With r2SCAN+rVV10, we obtain for the reaction [C6H6N]* + Ru(tmm)(CO)3 → [C6H6N]Ru(tmm)(CO)2* + CO (Ru(tmm)(CO)3 = tricarbonyl(trimethylenemethane)ruthenium) at a full inhibitor layer of aniline (bound by aniline → C6H6N* + H*; 2.7 per nm²), less one molecule per cell, on bare amorphous Al2O3 (1.11 nm² cell) (remark: not checked against measurements; one patch of a glass that a learned potential made) a final-state energy with products adsorbed, relative to reactants at infinite separation of 0.94 eV and a ΔE, separated reactants → separated products of 1.32 eV. Calculations on bis(ethylcyclopentadienyl)ruthenium adsorbed on a full inhibitor layer of CF3C2H4SH (bound by CF3C2H4SH → C3H4SF3* + ½ H2; 5.7 per nm²), less one molecule per cell, on bare Ru(0001) slab (A = 1.57 nm² per cell) with rev-vdW-DF2//r2SCAN+rVV10 (remark: not checked against measurements; the reference layer relaxed to a lower form) yield an energy change on adsorption of the intact molecule (negative if bound) of -0.63 eV. With transition-state theory on ωB97M-V//r2SCAN+rVV10, we obtain for the reaction O-[C3H9Si]* + Ru(EtCp)(NC4H4) → O-Ru(NC4H4)* + [C3H9Si]EtCp (Ru(EtCp)(NC4H4) = (ethylcyclopentadienyl)(pyrrolyl)ruthenium) at a full inhibitor layer of (dimethylamino)trimethylsilane (bound by SiMe3(NMe2) + H* → SiC3H9* + C2H7N; 2.8 per nm²) on a-SiO₂ with a surface OH coverage of 4.1 per nm² (at a gas pressure of 10 Pa, in a 1.45 nm² simulation cell) (remark: not checked against measurements; from a constrained structure, not a true saddle; one patch of a glass that a learned potential made; the final products' energy is unknown; the slab has a lower form; with estimated vibrations) a log10 of the net rate per site in s⁻¹ at 150 °C, ignoring competing reactions of -49.9, a log10 of the net rate per site in s⁻¹ at 250 °C, ignoring competing reactions of -40.7 and a log10 of the net rate per site in s⁻¹ at 350 °C, ignoring competing reactions of -34.5. Calculations on the reaction HfCl4 → HfCl3* + Cl* at a full inhibitor layer of butanethiol (bound by BuSH → C4H9S* + ½ H2; 6.5 per nm²) on NiAl(110) (clean surface) (at a gas pressure of 10 Pa, in a 0.92 nm² simulation cell) with transition-state theory on rev-vdW-DF2//r2SCAN+rVV10 (remark: not checked against measurements; an inhibitor lifts off the surface, over an unknown barrier; from a constrained structure, not a true saddle; includes a rearrangement of the surface; its electronic state is in doubt; the inhibitors move aside, over an unknown barrier; with estimated vibrations) yield a log10[k(250 °C)/s⁻¹] for the adsorbed precursor state reacting of -17.6. Calculations on triisobutylaluminium adsorbed on a full inhibitor layer of aniline (bound by aniline → C6H6N* + ½ H2; 5.4 per nm²), less one molecule per cell, on bare Cu(111) slab (at a gas pressure of 10 Pa, in a 1.48 nm² simulation cell) with transition-state theory on rev-vdW-DF2//r2SCAN+rVV10 (remark: not checked against measurements; with estimated vibrations) yield a log10 θ_eq of the intact molecule at 250 °C, neglecting reactions of -10.3. Calculations on the reaction [C8H17O3P]H* + MoO2Cl2 → [C8H17O3P]MoOCl2(OH)* at a full inhibitor layer of octylphosphonic acid (bound by OctPO3H2 → PC8H18O3* + ½ H2; 5.9 per nm²), less one molecule per cell, on bare Mo(110) slab (A = 1.54 nm² per cell) with rev-vdW-DF2//r2SCAN+rVV10 (remark: not checked against measurements; other bonds change too; the reference layer relaxed to a lower form) yield a final-state energy with products adsorbed, relative to reactants at infinite separation of -0.23 eV. With transition-state theory on optB88-vdW//r2SCAN+rVV10, we obtain for the reaction Ru(acac)2(CO)2 → Ru(acac)2(CO)* + CO (Ru(acac)2(CO)2 = bis(acetylacetonato)dicarbonylruthenium) on TiN(111) covered by a complete O layer continuing the N sublattice, with H on one third of the O atoms (at a gas pressure of 10 Pa, in a 1.62 nm² simulation cell) (remark: r2SCAN+rVV10 missed its lab check on sticking probabilities; the saddle may be that of another motion; with estimated vibrations) a log10[k(250 °C)/s⁻¹] for the adsorbed precursor state reacting of -6.7. With transition-state theory on ωB97M-V//r2SCAN+rVV10, we obtain for H2 adsorbed on amorphous TiO₂ with 4.1 OH per nm², carrying the product of O-H* + MoOCl₄ → O-MoOCl₃* + HCl (at a gas pressure of 10 Pa, in a 1.46 nm² simulation cell) (remark: not checked against measurements; one patch of a glass that a learned potential made) a log10 θ_eq of the intact molecule at 250 °C, neglecting reactions of -7.4. Calculations on the reaction O-H* + ZrCl4 → O-ZrCl3* + HCl at a full inhibitor layer of (dimethylamino)trimethylsilane (bound by SiMe3(NMe2) + H* → SiC3H9* + C2H7N; 2.5 per nm²) on a-HfO₂ with a surface OH coverage of 6.7 per nm² (at a gas pressure of 10 Pa, in a 1.19 nm² simulation cell) with transition-state theory on HSE06-D3(BJ)//r2SCAN+rVV10 (remark: not checked against measurements; one patch of a glass that a learned potential made; with estimated vibrations) yield a log10 of the net rate per site in s⁻¹ at 150 °C, ignoring competing reactions of 1.8, a log10 of the net rate per site in s⁻¹ at 250 °C, ignoring competing reactions of 3.1 and a log10 of the net rate per site in s⁻¹ at 350 °C, ignoring competing reactions of 2.4. Calculations on tris(cyclopentadienyl)lanthanum adsorbed on a full inhibitor layer of (dimethylamino)trimethylsilane (bound by SiMe3(NMe2) → SiC5H14N* + ½ H2; 2.0 per nm²), less one molecule per cell, on bare W(110) slab (A = 1.48 nm² per cell) with r2SCAN+rVV10 (remark: not checked against measurements) yield an energy change on adsorption of the intact molecule (negative if bound) of -2.57 eV. With transition-state theory on optB88-vdW//r2SCAN+rVV10, we obtain for Mo(CO)6 adsorbed on Ge(100)-2×1:H, with a single H on every dimer atom (at a gas pressure of 10 Pa, in a 1.28 nm² simulation cell) (remark: not checked against measurements) a log10 θ_eq of the intact molecule at 250 °C, neglecting reactions of -8.3. With transition-state theory on optB88-vdW//r2SCAN+rVV10, we obtain for HfCl4 adsorbed on a full inhibitor layer of (dimethylamino)trimethylsilane (bound by SiMe3(NMe2) + H* → SiC3H9* + C2H7N; 2.8 per nm²) on hydroxylated wurtzite ZnO(0001), with 5.6 bridging OH per nm² (1.44 nm² cell, gas at 10 Pa) (remark: not checked against measurements; it binds more strongly between the inhibitors; rates may be too high at low temperature; the polar slab has an unscreened field; with estimated vibrations) a log10 θ_eq of the intact molecule at 250 °C, neglecting reactions of -9.2. With transition-state theory on ωB97M-V//r2SCAN+rVV10, we obtain for the reaction N-H* + RuCp2 → N-Ru(C5H5)* + CpH (RuCp2 = bis(cyclopentadienyl)ruthenium) on amorphous Si₃N₄ with 4.3 × 10¹⁴ F/cm² and 4.3 × 10¹⁴ NH/cm² (at a gas pressure of 10 Pa, in a 1.16 nm² simulation cell) (remark: r2SCAN+rVV10 missed its lab check on sticking probabilities; a higher saddle may lie on the way; its edge-sharing tetrahedra may be unusually reactive; one patch of a glass that a learned potential made; the product can fall back, so it assumes a further step that takes 1 s; the slab has a lower form) a log10 of the net rate per site in s⁻¹ at 150 °C, ignoring competing reactions of -25.3, a log10 of the net rate per site in s⁻¹ at 250 °C, ignoring competing reactions of -19.8, a log10 of the net rate per site in s⁻¹ at 350 °C, ignoring competing reactions of -16.4 and a log10 of the net rate per site in s⁻¹ at 450 °C, ignoring competing reactions of -14.1. Calculations on SiH3Cl adsorbed on Si₀.₅Ge₀.₅(100)-(2×1) with the dangling bond of each dimer atom saturated by one H (at a gas pressure of 10 Pa, in a 1.22 nm² simulation cell) with transition-state theory on HSE06-D3(BJ)//r2SCAN+rVV10 (remark: not checked against measurements; one random arrangement of the alloy) yield a log10 θ_eq of the intact molecule at 250 °C, neglecting reactions of -7.9. With rev-vdW-DF2//r2SCAN+rVV10, we obtain for Co(CO)3(NO) adsorbed on bare Co(0001) slab (A = 0.84 nm² per cell) (remark: this method missed its lab check on desorption) an energy change on adsorption of the intact molecule (negative if bound) of -2.57 eV. Calculations on the reaction Ru(tmm)(CO)3 → Ru(tmm)(CO)2* + CO* (Ru(tmm)(CO)3 = tricarbonyl(trimethylenemethane)ruthenium) at a full inhibitor layer of aniline (bound by aniline → C6H6N* + ½ H2; 3.4 per nm²), less one molecule per cell, on bare W-terminated WC(0001) (A = 0.88 nm² per cell) with optB88-vdW//r2SCAN+rVV10 (remark: not checked against measurements; a higher saddle may lie on the way; a spectator ligand has slipped on or left its metal; the layer has a lower form) yield a TS energy relative to separated reactants of -1.23 eV, a barrier height measured from the adsorbed state of 0.47 eV and a transition-state energy difference between the inhibited and uninhibited surfaces (inhibited − uninhibited, each at its best site) of 3.99 eV.